DFT results

Within PBEsol, L10 TiAl (lattice fixed to that of TiGa) (remark: without LO-TO splitting) is found to have a highest zone-center phonon of 343 cm⁻¹. cubic BaSrNb2O6 (barium strontium niobium oxide) (Fm-3m) was studied in LDA (remark: without LO-TO splitting), where its highest zone-center phonon equals 765 cm⁻¹.